{"compound": "monoclinic hafnia", "system": "Si_{Hf}-Nb_{Hf} complex, charge 0, spin 1/2, about C1 symmetry, nucleus: Hf with 7 O at 2.05 to 2.25 Å, 3.42 Å from the atom with the most spin", "method": "r2SCAN on HSE06 geometries", "integrated spin magnetization in the atom's Voronoi volume [electrons]": 0.009}
{"compound": "cubic yttria", "system": "V_{O}-F_{O} complex, charge 0, spin 1/2, about C1 symmetry, nucleus: Y with 6 O at 2.24 to 2.36 Å, 3.76 Å from the atom with the most spin", "method": "PBEsol on HSE06 geometries", "integrated spin magnetization in the atom's Voronoi volume [electrons]": 0.091}
{"compound": "zinc-blende indium(III) phosphide", "system": "V_{P}-S_{P} complex, charge +1, spin 1/2, about C1 symmetry, nucleus: P with 4 In at 2.54 to 2.56 Å, 2.56 Å from the atom with the most spin", "method": "HSE06", "remark": "this charge is never the stable one", "integrated spin magnetization in the atom's Voronoi volume [electrons]": 0.077, "net s-electron spin within the atom's projector augmented-wave sphere [electrons]": 0.007, "integrated p spin density inside the atomic PAW sphere [electrons]": 0.036, "d contribution to the site's PAW-sphere spin magnetisation [electrons]": 0.001}
{"compound": "rutile SnO2", "space_group": "P42/mnm", "system": "Ag on Sn's site, charge 0, spin 1/2, about C2h symmetry, nucleus: Ag with 6 O at 2.02 to 2.17 Å, part of the defect and with the most spin", "method": "DD-PBE0 on HSE06 geometries", "integrated spin magnetization in the atom's Voronoi volume [electrons]": 0.340}
{"compound": "carbon", "space_group": "Fd-3m, cubic", "system": "Se_{C}, charge -1, spin 1/2, about Cs symmetry, nucleus: Se with 4 C at 1.84 to 1.87 Å, part of the defect and with the most spin", "method": "DD-PBE0 on HSE06 geometries", "remark": "this charge is never the stable one; probably depends on the cell's size", "integrated spin magnetization in the atom's Voronoi volume [electrons]": 0.201}
{"compound": "MgO", "space_group": "Fm-3m", "system": "Os on Mg's site, charge +3, spin 3/2, about Oh symmetry, nucleus: Os with 6 O at 1.96 to 1.97 Å, part of the defect and with the most spin", "method": "PBEsol on HSE06 geometries", "integrated spin magnetization in the atom's Voronoi volume [electrons]": 1.858}
{"compound": "zinc-blende Si0.5Ge0.5", "system": "Fe_{Si}, an ordered alloy, charge -2, spin 2, about Td symmetry, nucleus: Fe with 4 Ge at 2.43 Å, part of the defect and with the most spin", "method": "r2SCAN on HSE06 geometries", "integrated spin magnetization in the atom's Voronoi volume [electrons]": 3.710}
{"compound": "4H-SiC", "space_group": "P63mc", "system": "B on C's site next to Be on Si's site, 4H polytype, charge -2, spin 1/2, on the hexagonal site of Si and the quasi-cubic site of C, about Cs symmetry, nucleus: Si with 3 C at 1.89 to 1.91 Å and 1 B at 1.91 Å, 1.91 Å from the atom with the most spin", "method": "PBEsol on HSE06 geometries", "integrated spin magnetization in the atom's Voronoi volume [electrons]": 0.019}
{"compound": "α-aluminum oxide", "system": "Cu_{i}-Mg_{Al} complex, charge -1, spin 1/2, about C3 symmetry, nucleus: Cu with 2 Al at 2.12 to 2.35 Å and 6 O at 2.14 to 2.18 Å, part of the defect, 2.12 Å from the atom with the most spin", "method": "PBEsol on HSE06 geometries", "remark": "this charge is never the stable one", "integrated spin magnetization in the atom's Voronoi volume [electrons]": 0.192}
{"compound": "diamond cubic silicon", "system": "Si_{i}-Bi_{Si} complex, charge 0, spin 1/2, about Cs symmetry, nucleus: Bi with 5 Si at 2.53 to 3.06 Å, part of the defect and with the most spin", "method": "HSE06", "integrated spin magnetization in the atom's Voronoi volume [electrons]": 0.396, "net s-electron spin within the atom's projector augmented-wave sphere [electrons]": 0.002, "integrated p spin density inside the atomic PAW sphere [electrons]": 0.245}
{"compound": "bixbyite In2O3", "space_group": "Ia-3", "system": "Ir on In's site, charge +2, spin 1, on the In site with 6 O at a mean 2.18 Å, about Ci symmetry, nucleus: Ir with 6 O at 1.90 to 2.02 Å, part of the defect and with the most spin", "method": "DD-PBE0 on HSE06 geometries", "integrated spin magnetization in the atom's Voronoi volume [electrons]": 1.251}
{"compound": "rutile germania", "space_group": "P4_2/mnm, tetragonal", "system": "Cu_{Ge}, charge -2, spin 1/2, about C2h symmetry, nucleus: Cu with 6 O at 1.95 to 2.05 Å, part of the defect and with the most spin", "method": "DD-PBE0 on HSE06 geometries", "integrated spin magnetization in the atom's Voronoi volume [electrons]": 0.800}
{"compound": "ZB gallium(III) arsenide", "system": "Si_{Ga}-O_{As} complex, charge -1, spin 1/2, about Cs symmetry, nucleus: Ga with 4 As at 2.46 to 2.48 Å, 4.48 Å from the atom with the most spin, mean of 2 alike", "method": "DD-PBE0 on HSE06 geometries", "remark": "this charge is never the stable one", "integrated spin magnetization in the atom's Voronoi volume [electrons]": 0.028}
{"compound": "hexagonal lanthana", "space_group": "P-3m1, trigonal", "system": "O_{i}-Hf_{La} complex, charge 0, spin 1/2, about Cs symmetry, nucleus: La with 7 O at 2.37 to 2.72 Å, 2.42 Å from the atom with the most spin", "method": "PBEsol on HSE06 geometries", "remark": "this charge is never the stable one", "integrated spin magnetization in the atom's Voronoi volume [electrons]": 0.019}
{"compound": "hafnon (hafnium orthosilicate)", "system": "Ti_{Hf}-P_{Si} complex, charge -3, spin 1, about C1 symmetry, nucleus: Si with 4 O at 1.60 to 1.63 Å, 3.49 Å from the atom with the most spin", "method": "PBEsol on HSE06 geometries", "integrated spin magnetization in the atom's Voronoi volume [electrons]": 0.008}
{"compound": "wurtzite gallium(III) nitride", "space_group": "P6_3mc, hexagonal", "system": "Zn_{Ga}-Sc_{Ga} complex, charge 0, spin 1/2, about Cs symmetry, nucleus: Sc with 4 N at 2.06 Å, part of the defect, 5.05 Å from the atom with the most spin", "method": "DD-PBE0 on HSE06 geometries", "integrated spin magnetization in the atom's Voronoi volume [electrons]": 0.009}
{"compound": "HfZrO4", "space_group": "Pc", "system": "La on Hf's site next to W on Hf's site, polar orthorhombic phase, Hf and Zr in alternate (001) planes, charge -1, spin 1, about C1 symmetry, nucleus: Zr with 7 O at 2.01 to 2.34 Å, 3.44 Å from the atom with the most spin", "method": "r2SCAN on HSE06 geometries", "integrated spin magnetization in the atom's Voronoi volume [electrons]": 0.017}
{"compound": "monoclinic zirconium dioxide", "space_group": "P2_1/c, monoclinic", "system": "V_{O}-Cl_{O} complex, charge +2, spin 1/2, on the O site with 3 Zr at a mean 2.09 Å and the O site with 3 Zr at a mean 2.09 Å, about C1 symmetry, nucleus: Zr with 6 O at 2.05 to 2.27 Å, with the most spin", "method": "DD-PBE0 on HSE06 geometries", "integrated spin magnetization in the atom's Voronoi volume [electrons]": 0.239}
{"compound": "rutile titania", "space_group": "P4_2/mnm, tetragonal", "system": "Mn_{Ti}, charge +1, spin 2, about C1 symmetry, nucleus: Mn with 6 O at 1.86 to 1.96 Å, part of the defect and with the most spin", "method": "PBEsol on HSE06 geometries", "remark": "a lower, rearranged state exists", "integrated spin magnetization in the atom's Voronoi volume [electrons]": 2.610}
{"compound": "α-quartz silicon dioxide", "space_group": "P3_221, trigonal", "system": "N_{O}-Hf_{Si} complex, charge +2, spin 1/2, about C1 symmetry, nucleus: Si with 4 O at 1.58 to 1.74 Å, 2.74 Å from the atom with the most spin", "method": "HSE06", "integrated spin magnetization in the atom's Voronoi volume [electrons]": 0.003, "net s-electron spin within the atom's projector augmented-wave sphere [electrons]": -0.001, "integrated p spin density inside the atomic PAW sphere [electrons]": -0.001, "d contribution to the site's PAW-sphere spin magnetisation [electrons]": 0.002}
{"compound": "zirconium orthosilicate", "space_group": "I4_1/amd, tetragonal", "system": "N_{O}-N_{O} complex, charge -1, spin 1/2, about C1 symmetry, nucleus: O with 1 Si at 1.63 Å and 2 Zr at 2.13 to 2.26 Å, 2.81 Å from the atom with the most spin", "method": "r2SCAN on HSE06 geometries", "remark": "this charge is never the stable one", "integrated spin magnetization in the atom's Voronoi volume [electrons]": 0.016}
{"compound": "monoclinic gallium(III) oxide", "system": "Fe_{Ga}-Al_{Ga} complex, charge 0, spin 5/2, on the Ga site with 6 O at a mean 2.00 Å and the Ga site with 6 O at a mean 2.00 Å, about C1 symmetry, nucleus: Fe with 6 O at 1.96 to 2.14 Å, part of the defect and with the most spin", "method": "r2SCAN on HSE06 geometries", "integrated spin magnetization in the atom's Voronoi volume [electrons]": 4.199}
{"compound": "diamond-cubic Ge", "space_group": "Fd-3m", "system": "Al on Ge's site next to S on Ge's site, at the measured lattice, charge 0, spin 1/2, about C3v symmetry, nucleus: Ge with 4 Ge at 2.45 Å, 6.1 Å from the atom with the most spin, mean of 6 alike", "method": "PBEsol on HSE06 geometries", "remark": "the cell is far too small for this state; sensitive to the k-mesh", "integrated spin magnetization in the atom's Voronoi volume [electrons]": 0.012}
{"compound": "wurtzite aluminum nitride", "space_group": "P6_3mc, hexagonal", "system": "N_{i}-Hf_{Al} complex, charge +1, spin 1/2, about C1 symmetry, nucleus: Hf with 6 N at 2.02 to 2.68 Å, part of the defect, 2.05 Å from the atom with the most spin", "method": "DD-PBE0 on HSE06 geometries", "integrated spin magnetization in the atom's Voronoi volume [electrons]": -0.010}